Q: What does r²SCAN give for a Ga atom (neighbours O at 1.79, 1.88 and 1.89 Å; nearest metal Ga at 2.73 Å; 2.04 Å from the defect) with the most spin in its sphere at an O vacancy (charge +1; the missing O was bonded to 3 Ga; nearest metals Ga at 1.8 Å, Ga at 2.0 Å, Ga at 2.2 Å, In at 3.3 Å and Ga at 3.4 Å) in a-In-Ga-O (cation ratio In:Ga = 1:2) (remark: a learned potential made the glass; this form is never the stable one in HSE06)?
A: The net s spin on the atom (in its PAW sphere) is 0.083 electrons, the net p spin on the atom (in its PAW sphere) is 0.098 electrons and the net d spin on the atom (in its PAW sphere) is 0.007 electrons.

Q: What does r2SCAN+rVV10 give for polar orthorhombic (Pca2_1) ZrO₂, La on 3.12% of cation sites, Ga on 3.12% of cation sites, compensating O vacancies on 1.56% of O sites (stress-free, one quasi-random Zr30LaGaO63 cell, single domain, axis 1 the long one and 3 along the polarization as counted from fluorite) (remark: not checked against measurements)?
A: The elastic constant C44 is 84 GPa, the elastic constant C55 is 83 GPa and the elastic constant C66 is 113 GPa.